clean W(110), reaction CF3C2H4SH → C3H4F3S* + H* (by S-H scission), 1.13 nm² cell, gas at 10 Pa by transition-state theory on rev-vdW-DF2//r2SCAN+rVV10 (remark: this method missed its lab check on sticking probabilities; an upper limit; no saddle was found) → log10 of the net rate per site in s⁻¹, ignoring competing reactions (150 °C) 4.4, log10 of the net rate per site in s⁻¹, ignoring competing reactions (250 °C) 4.3, log10 of the net rate per site in s⁻¹, ignoring competing reactions (350 °C) 4.3, log10 of the net rate per site in s⁻¹, ignoring competing reactions (450 °C) 4.2